Simulation summary

According to HSE06@PBE, the (112̄0) facet of wurtzite AlP in P6₃mc, hexagonal (slab thickness = 9.7 Å) has a theoretical E_gap of 2.6 eV. Measurements on bulk AlP (F-43m) find a band gap of 2.5 eV (300 K).

At the LDA level, a neutral vacant Ta site (VTa) (site 3 of 3) in Ta₃MoSe₈ (tantalum molybdenum selenide) in P1, triclinic (simulation box of 24 atoms) shows a N(E) within ~0.4 eV of EF of 0.496 states/eV per atom.

At the PBE level, NbVCN in P3m1, trigonal shows an enthalpy of formation of -0.7 eV per atom.

At the PBE level, NbWS₂Se₂ in P6̄m2, hexagonal shows a N(E) within ~0.4 eV of EF of 0.395 states/eV per atom.

According to PBEsol+D3, the (001) facet of GaCsS₂-mC16 in C2/c, monoclinic (slab thickness = 11.0 Å) (remark: doubtful: it includes the strain energy of another functional's geometry) has a specific surface energy of 0.6 J/m².

At the PBE+D3(BJ) level, HfSeTe in P3m1, trigonal shows an enthalpy of formation of -1.1 eV per atom.

According to PET-OMAD-S (machine-learned potential), Al₂NP in R3m, rhombohedral has a GH of 58.16 GPa, a polycrystalline Young's modulus (Hill) of 149.3 GPa, an elastic modulus C11 of 186.7 GPa, an elastic modulus C12 of 69.47 GPa, an elastic modulus C13 of 65.43 GPa and an elastic modulus C33 of 270.8 GPa.

According to MACE-MPA-0 (machine-learned potential), HfGeSi₂N₄O₂ in P1, triclinic has an average volume per atom of 14 A^3/atom.

At the PBEsol level, the (112̄0) facet of Ag-In-Sn compound AgInSn in P3m1, trigonal (slab thickness = 3.5 Å) shows a N(E) within ~0.2 eV of EF of 0.820 states/eV per atom.

At the PBEsol level, a neutral vacant K site (VK) in K₂NiO₂ (potassium nickel oxide) in I4/mmm, tetragonal (biaxial ε∥ = -1% on (001), 25 atoms/cell) shows a total spin moment per cell of 11 Bohr magnetons and a largest on-site spin moment of 1.282 Bohr magnetons.

According to PBEsol, Mg₂MnSe₃ (magnesium manganese selenide) in C2/m, monoclinic has a largest on-site spin moment of 4.207 Bohr magnetons.

According to PBE, the (11-20) surface of Pb2SSe in R-3m (8.6 Å film) has a specific surface energy of 0.2 J/m².

According to PBE, the (11-20) surface of NaYbS2 in R-3m (5.9 Å film) (remark: 4f levels left out) has a CBM depth below vacuum of 2.8 eV.

According to LDA, the (112̄0) facet of In₂NP in R3m, rhombohedral (slab thickness = 7.6 Å) has a theoretical direct gap Eg,dir of 0.734 eV.

According to PBEsol, the (112̄0) facet of ferroelectric TaLiO₃ (slab thickness = 5.1 Å) has a nearest-neighbor distance averaged over all atoms of 1.865 Å, a separation of the film's two opposite outermost atomic planes of 4.776 Å and a smallest interatomic separation of 1.809 Å.

At the PBE+D3(BJ) level, an isolated sheet of GeSSe in P3m1, trigonal (layer count 2) (remark: doubtful) shows a work function φ of 5.5 eV.